At the r2SCAN level, Pd4In3Al (P4/mmm, No. 123) shows an interband ε2 (3 eV) of 9.0 and an interband ε2 (5 eV) of 7.0.
At the r2SCAN level, Nb2WCr (P4/mmm, No. 123) shows an interband ε2 (3 eV) of 23 and an interband ε2 (5 eV) of 16.
At the r2SCAN level, MgPd12Ga3 (P4/mmm, No. 123) shows an interband ε2 (3 eV) of 12 and an interband ε2 (5 eV) of 5.5.
According to r2SCAN, NbMo2Cr (F-43m, No. 216) has an interband ε2 (3 eV) of 27 and an interband ε2 (5 eV) of 17.
At the r2SCAN level, CaGa7 (C2/m, No. 12) shows an interband ε2 (0.5 eV) of 105, an interband ε2 (0.75 eV) of 77, an interband ε2 (1 eV) of 58, an interband ε2 (1.25 eV) of 47, an interband ε2 (1.5 eV) of 47 and an interband ε2 (2 eV) of 43.
At the r2SCAN level, Ca2YPt2 (P4/mbm, No. 127) shows an interband ε2 (3 eV) of 9.3 and an interband ε2 (5 eV) of 6.2.
At the r2SCAN level, Ca3Cu2Au9 (Immm, No. 71) shows an interband ε2 (0.5 eV) of 69, an interband ε2 (0.75 eV) of 68, an interband ε2 (1 eV) of 46, an interband ε2 (1.25 eV) of 29, an interband ε2 (1.5 eV) of 19 and an interband ε2 (2 eV) of 11.
At the r2SCAN level, Sc3ZrO6 (P2_1/m, No. 11) shows an interband ε2 (3 eV) of 0.53 and an interband ε2 (5 eV) of 0.51.